Calculated properties

Ni2IrPt (P4/mmm) by r²SCAN → nearest neighbours (Ni–Ir) 2.57 Å, nearest neighbours (Ni–Pt) 2.63 Å
PdC8O2N2H10I2 (P-1) by r²SCAN+rVV10 → nearest neighbours (H–C) 1.08 Å, nearest neighbours (N–C) 1.33 Å, nearest neighbours (C–O) 1.34 Å, nearest neighbours (Pd–C) 2.01 Å, nearest neighbours (Pd–I) 2.62 Å
Hf2Te (C2/m) by r²SCAN → nearest neighbours (Hf–Te) 2.90 Å, nearest neighbours (Hf–Hf) 3.01 Å
Na3AgF6 (P2_1/c) by r²SCAN → nearest neighbours (Ag–F) 2.06 Å, nearest neighbours (Na–F) 2.20 Å
LaIrPdAs2 (P4/nmm) by r²SCAN → nearest neighbours (Ir–As) 2.46 Å, nearest neighbours (Pd–As) 2.61 Å, nearest neighbours (La–As) 3.29 Å
La4Ir2Cu (C2/m) by r²SCAN → nearest neighbours (Ir–Cu) 2.59 Å, nearest neighbours (La–Ir) 2.88 Å
Sc3TaNb2C6 (C2/m) by r²SCAN → nearest neighbours (Ta–C) 2.22 Å, nearest neighbours (Nb–C) 2.23 Å, nearest neighbours (Sc–C) 2.32 Å
Ge4Se9 (Pca2_1) by r²SCAN+rVV10 → nearest neighbours (Ge–Se) 2.34 Å, nearest neighbours (Se–Se) 2.37 Å
Ni2RhCu6 (P-6m2) by r²SCAN → nearest neighbours (Cu–Cu) 2.38 Å, nearest neighbours (Ni–Cu) 2.49 Å, nearest neighbours (Rh–Rh) 2.53 Å
In2Nb6VCl18 (R-3) by r²SCAN+U → nearest neighbours (Nb–Cl) 2.45 Å, nearest neighbours (V–Cl) 2.56 Å, nearest neighbours (In–Cl) 3.42 Å
Ag3HfBr2F6 (C2/m) by r²SCAN → nearest neighbours (Hf–F) 2.00 Å, nearest neighbours (Ag–F) 2.42 Å, nearest neighbours (Ag–Br) 2.58 Å
BaFeBP2O9 (P-1) by r²SCAN+U → nearest neighbours (B–O) 1.37 Å, nearest neighbours (P–O) 1.52 Å, nearest neighbours (Fe–O) 1.81 Å, nearest neighbours (Ba–O) 2.77 Å
Mn2SnTe4 (Pnma) by r²SCAN+rVV10 → nearest neighbours (Sn–Te) 2.75 Å, nearest neighbours (Mn–Te) 2.81 Å
Pt5ZnTe (P4/mmm) by r²SCAN → nearest neighbours (Pt–Te) 2.70 Å, nearest neighbours (Pt–Pt) 2.75 Å, nearest neighbours (Pt–Zn) 2.75 Å
RaSnO3 (Pm-3m) by r²SCAN → nearest neighbours (Sn–O) 2.09 Å, nearest neighbours (Ra–O) 2.96 Å
CsSrPdF6 (Imma) by r²SCAN → nearest neighbours (Pd–F) 1.96 Å, nearest neighbours (Sr–F) 2.35 Å, nearest neighbours (Cs–F) 2.91 Å